With rev-vdW-DF2, we obtain for inward O diffusion at Cu(111) (the most weakly bound atom of an adsorbed layer of 9.9 O atoms/nm² (5 per cell), with the others left on the surface, from its most stable site up to 2.15 Å deep to that 2.15 to 4.3 Å deep) (remark: not checked against measurements; the layer reconstructs the surface, and other reconstructions may be lower; a host atom moved far off its site; metastable, as a structure with a displaced host atom lies lower; a whole plane shifted sideways, so it may depend on the slab's size; rough, as the saddle is mainly a motion of other atoms; the saddle leads to a state with a displaced host atom) a pre-exp. factor (300 °C) of 5.8e+12 s⁻¹.
Calculations on the reaction H2S(g) → SH* + H* (dissociative adsorption) at neighbouring atoms of two dimers in one row (bare Si and bare Si) on otherwise H-covered Si(001)-2×1 (2.36 nm² cell) with r²SCAN+rVV10 (remark: this method missed its lab check on barriers; no saddle was found) yield an activation energy relative to the initial point of the path of 0.00 eV.
Calculations on the gas-phase reaction PtF6 + HCl → PtClF5 + HF with ωB97X-D3(BJ) yield an entropy of the transition state of step 1 in the 2-step triplet path relative to the isolated reactants at 298 K and 1 bar of -97.6 J/(mol K) and a ΔZPE‡ (triplet path, step 1 of 2, relative to separated reactants) of 1.8 kJ mol⁻¹.
Calculations on a surface O atom (bonded to 5 Al; 2.2 Å below the adsorbate-free surface's top heavy atom; one of 2 alike) beside reacted SiCl2 (split into Si (on O) and 2 × Cl (on Al)) on clean α-Al2O3(0001) (coverage 0.73 per nm²) with r²SCAN on r²SCAN+rVV10 geometries (remark: other products may be lower) yield a ground-state q_Bader(O) of -1.70 e, a final-state Bader charge of O, including the core-hole charge of -0.99 e and a range (max − min) of O 1s shifts over like atoms in the initial-state approximation of 0.19 eV.
Calculations on the reaction Me-amd* → CH3NC(CH3)NCH2* + H* on Ru(10-15) precovered with 3.0 O per nm² (1.35 nm² cell, Me-amd: N,N'-dimethylacetamidinate) with optB88-vdW//rev-vdW-DF2 (remark: the same calculation in rev-vdW-DF2 missed its lab check on clean surfaces' barriers) yield a reaction barrier measured from the adsorbed reactant of 0.67 eV, a reverse activation barrier from the separately adsorbed products of 0.59 eV and a transition-state energy relative to that on the clean surface, both referenced to the gas phase of 0.25 eV.
With PBEsol, we obtain for polar o-HfO2 co-doped with cation-site Y (6.25%) and anion-site H (3.12%) (stress-free, one quasi-random Hf30Y2O62H2 cell, uniform polarization reversal through the tetragonal structure) (remark: not checked against measurements) a ferroelectric switching barrier of 72.7 meV per formula unit, an energy difference between the reversed and initial states at fixed dopant positions of 17.8 meV per formula unit and a c-axis spontaneous polarization, half the polarization change on switching of 50.3 μC cm⁻².
Calculations on interstitial C (C_i) diffusion in hafnium mononitride (HfN) (Fm-3m) (at rest C takes a site of N and pushes that atom out, at the highest saddle for diffusion in three dimensions, C next to 4 N and 4 Hf) with r²SCAN yield a lower vibrational energy ħω of C perpendicular to the migration path (host atoms fixed) of 97 meV and a higher vibrational energy ħω of C perpendicular to the migration path (host atoms fixed) of 98 meV.
Calculations on W on Ga's site in β-Ga2O3 (C2/m) (octahedral Ga site, charge +2, 1 unpaired electron, no free-carrier scattering, 1e20 defects/cm³) with PBEsol (partly with r²SCAN force constants) + T-matrix and Boltzmann transport (remark: the same calculation in r2SCAN missed its lab check on dopants that give free carriers; leaves out scattering by the defect's spin or reorientation) yield a mean phonon-defect scattering rate τ⁻¹ at 1.5 THz from the mass perturbation V_M alone of 2.1 ns⁻¹, a mean phonon-defect scattering rate τ⁻¹ at 2 THz from the mass perturbation V_M alone of 13 ns⁻¹, a mean phonon-defect scattering rate τ⁻¹ at 3 THz from the mass perturbation V_M alone of 75 ns⁻¹, a mean phonon-defect scattering rate τ⁻¹ at 4 THz from the mass perturbation V_M alone of 48 ns⁻¹ and a mean phonon-defect scattering rate τ⁻¹ at 6 THz from the mass perturbation V_M alone of 22 ns⁻¹.
Calculations on aqueous Ga-N scission with OH⁻ as the etching species (GaCl2(H2O)-NHGa(OH)2(H2O) cluster for GaN) (3 further explicit waters, etchant at 1 mol/L, hydrolysis) with ωB97M-V/SMD//B3LYP-D4 (remark: this method missed its lab check; includes the metal's uptake of water; the metal may hold too few waters; forms with a further bridge, which can be much lower, were left out) yield a Gibbs free energy of association of the separated reactants into the reactant complex at 25 °C of -59.4 kJ mol⁻¹, a ΔG‡ (Ga–N cleavage, 25 °C, vs. separated reactants) of -0.3 kJ mol⁻¹ and a Gibbs free energy of the product complex relative to the separated reactants at 25 °C of -68.7 kJ mol⁻¹.
Calculations on the ligand transfer F* + AlCl(CH3)2 → Cl* + AlF(CH3)2, which hands Cl to a top Al atom (originally bonded to 5 F; already with 1 Cl in place of as many F) on α-AlF3(01-12) at its fivefold site (1.92 nm² cell) with rev-vdW-DF2//r²SCAN+rVV10 (remark: r2SCAN+rVV10 missed its lab check on barriers; a lower path may exist; a more strongly bound state lies off this path; other bonds change too; the ligand ends on another atom; the products lie above the transition state; the saddle covers only part of the step; the saddle may be that of another motion) yield an overall activation energy with desorption included, taken as the largest climb from any state to a later one of 1.81 eV.
Calculations on the reaction H2O2* → 2 OH* on Rh(111) precovered with 1.9 (MeCp) per nm² (1.57 nm² cell) with RPBE//rev-vdW-DF2 (remark: the top lies below the separated reactants or products) yield a reaction barrier measured from the adsorbed reactant of -0.01 eV and a reverse activation barrier from the separately adsorbed products of 2.46 eV.
Calculations on a substitutional Au impurity at the Mo site in dimolybdenum carbide (Mo2C) (Pbcn) (rich limits set by the pure elements or spontaneous vacancies, ignoring other compounds) with RPBE on r²SCAN geometries (remark: not checked against measurements) yield a heat of solution of bulk gold at the Mo-rich limit of 2.89 eV and a heat of solution of bulk gold at the C-rich limit of 2.62 eV.